When Al4SbAs3 in P21 is calculated with DFT-HSE06, the formation energy from the elements is -0.37 eV/atom.

We ran AM05 on HfTa2Al4 in I4/mmm and found that its formation energy from the elements is -0.30 eV/atom.

We ran PBEsol+DMFT on Ca2VO3 in Immm (+0.8% uniaxial strain along [010]) and found that its largest long-lived d-shell local moment in the paramagnetic state is 2.929 μB and its highest instantaneous on-site magnetic moment of the d electrons is 3.000 μB.

When Rb3Cr3SeS5 in Cm is calculated with DFT-PBEsol, the net magnetization is 0.75 μB/atom.

We ran PET-OMat-S (machine-learned potential) on Mg2PdAl in P63/mmc and found that its formation energy from the elements is -0.50 eV/atom.

We ran PET-MAD-S 1.6 (machine-learned potential) on SrMgGa4 in P6/mmm (remark: without LO-TO splitting) and found that its highest phonon wavenumber at q = 0 (without LO–TO splitting) is 212 cm^-1.

When CaAg2SiSe4 in I222 is calculated with DFT (LDA) (remark: doubtful: it relaxed to a cell whose proportions differ from the given one's by over 8%), the formation energy from the elements is -0.66 eV/atom.

When WTaCu2 in P-6m2 (on the lattice of TiTaCu2) is calculated with DFT-r2SCAN, the basal-plane resistivity scaling figure of merit (ρ_0λ) is 7.072 10⁻¹⁶ Ω m² and the (ρλ)_c is 13.83 10⁻¹⁶ Ω m².

We ran vdW-DF3-opt2 on Co2Al2Si in P-3m1 (+2% uniaxial strain along [0001]) and found that its volume is 12.9 Å^3/atom.

We ran r²SCAN+rVV10 on Sr2CuRuFe2Si4 in C222 and found that its electronic density of states near the Fermi level (within about 0.2 eV) is 0.527 states/eV per atom, its spin polarisation of the electronic states near the Fermi level is -24.03 % and its highest spin magnetic moment among all atomic sites is 2.504 μB.

When lithium nitridoborate in P42/mnm (at 5 GPa) is calculated with DFT-PBEsol, the wavenumber of the lowest-lying optical phonon at the Brillouin zone centre (negative if imaginary) is 115.5 cm^-1.

When calcium pyroarsenate in C2/m (on the lattice of Ca2Ta2O7) is calculated with evGW0@r²SCAN, the calculated band gap is 6.31 eV.